DFT results

## aqueous cleavage of the Al-N bond of [Al(OH)3-NH2]⁻ (a cluster model of AlN in an alkali) by HF with H3O⁺, 3 further explicit waters, etchant at 1 mol/L, its parts already together, a path on which the metal first binds the new group
r²SCAN-D4/SMD//B3LYP-D4 results
remark: this method missed its lab check; the change with temperature is unreliable; the metal has fewer neighbors than in many solids, so may react far more easily than its film; the metal may hold too few waters; ωB97M-V's barriers on metals are below measured ones
log₁₀(k_TST/s⁻¹) per bond (80 °C, [preassociated etchant] = 1 M): 8.8